DFT results

Task: estimate the DFT-PBEsol result for a substitutional Na impurity at the Ga site in indium gallium zinc oxide (ZnInGaO4) (R3m) (ordered model, charge -2) (remark: its small supercell probably lowers the symmetry).
Answer: smallest eigenvalue of the on-site force-constant matrix of Na 6.9 eV/Å², middle eigenvalue of the on-site force-constant matrix of Na 7.9 eV/Å² and on-site IFC of Na (stiffest axis) 7.9 eV/Å²